## glassy InGaZnO4, Ga atom (bonded to 4 O; 3.61 Å from the defect) at an O vacancy (charge 0; the missing O was bonded to 1 In, 1 Ga and 1 Zn; nearest metals In at 1.6 Å, Ga at 1.7 Å, Zn at 2.2 Å, Zn at 3.0 Å and Ga at 3.6 Å)
r2SCAN meta-GGA results
remark: such values missed their lab check; a learned potential made the glass
⁷¹Ga quadrupolar coupling constant C_Q: -13.6 MHz
electric field gradient asymmetry parameter: 0.69